First-principles data

Within HISS, an O vacancy near the interface of SiO$_{2}$ on Si$_{0.75}$Ge$_{0.25}$(001) strained to Si (at a depth of 0.4 Å in amorphous SiO$_{2}$ from interface 1) (remark: one site in one model; one charge is only metastable; the same calculation in HSE06 missed its lab check) is found to have a +2/0 CTL relative to the Si$_{0.75}$Ge$_{0.25}$ VBM of -1.27 eV and a +1/0 CTL relative to the Si$_{0.75}$Ge$_{0.25}$ VBM of -2.60 eV.

S_Si–H near the interface of HfO$_{2}$/SiO$_{2}$ on Si$_{0.75}$Ge$_{0.25}$(001) biaxially strained to Si (2.5 Å below interface 1 on the Si$_{0.75}$Ge$_{0.25}$ side, top SiO$_{2}$/Si$_{0.75}$Ge$_{0.25}$(001) interface) was studied in DFT-r2SCAN (remark: one site in one model; one charge is only metastable; includes a wider rearrangement of the stack; the same calculation in HSE06 missed its lab check), where its 0/-1 CTL relative to the Si$_{0.75}$Ge$_{0.25}$ VBM equals 0.67 eV.